Simulation summary

With HSE, we obtain for CsK2O8P2Sc in P-3m1 a calculated lowest direct bandgap of 6.33 eV. Calculations on Ba5Pd2 in C2/c with r²SCAN yield a V/N of 43.0 Å³/atom. Calculations on interstitial Cu in GaNb3O9 in Pmc21 with r²SCAN, against HSE06's band edges yield a deepest defect energy level (above the VBM or below the CBM, whichever is closer) of 1.63 eV. With HSE, we obtain for GdNaO2 in I41/amd a calculated lowest direct bandgap of 5.47 eV and a calculated band gap in the presence of spin-orbit coupling of 5.39 eV. With HSE, we obtain for Ba8O24Ti7Zr in I4mm a mass per unit volume of 6.05 g cm⁻³ and an energy relative to the most stable decomposition products of 6 meV atom⁻¹. Calculations on LaTiBi3 in Pbcm with r²SCAN+rVV10 yield a mass per unit volume of 9.40 g cm⁻³, an energy relative to the most stable decomposition products of 1 meV atom⁻¹, a cohesive energy of the solid of 4.02 eV per atom and a DOS at EF of 0.44 per eV per atom. With r²SCAN+U, we obtain for spinel zinc chromite a formation energy per atom of -2.26 eV per atom. When ZnCr2O4 (Fd-3m) is measured, the formation enthalpy is -1554 kJ/mol (298 K). Calculations on F2O3Te2(101) in P-1 with r²SCAN+D4 yield a surface formation energy of 0.39 J m⁻².